Computed values

Task: estimate the r2SCAN+rVV10 result for CaGaSi (space group P6̄m2).
Answer: density ρ 3.61 g/cc, energy relative to the most stable decomposition products 0 meV atom⁻¹, E_coh 3.90 eV/atom and DOS at E_F 0.28 per eV per atom